Simulation summary

Compound & Case & Theory & Remark & Result \\
\hline
free-standing (010) slab of nonpolar orthorhombic (Pbcn) Hf$_{0.5}$Zr$_{0.5}$O$_2$ with 6 cation layers & indexing cell: 4.9 × 5.7 × 5.2 Å, cation order: alternating Hf/Zr planes, H$_2$O coverage: 1 per 26 Å² cell on each face & PBEsol on r²SCAN+rVV10 geometries & the same calculation in r2SCAN+rVV10 missed its lab check; it may have no barrier to the lower form; only metastable & surface energy (mean of both faces, relative to the crystal and free H2O at 0 K) 0.49 J/m2 \\
T-phase (P42/nmc) HfO$_2$ (101) film with 8 layers of metal ions and vacuum on both sides & indexing cell 3.6 Å × 3.6 Å × 5.2 Å, H$_2$O uptake of 4 per 45 Å² per side & PBEsol on r²SCAN+rVV10 geometries & the same calculation in r2SCAN+rVV10 missed its lab check; it may have no barrier to the lower form; only metastable & surface energy (mean of both faces, relative to the crystal and free H2O at 0 K) -0.34 J/m2; energy change from the bare film (per H2O taken up, negative if favorable) -1.104 eV \\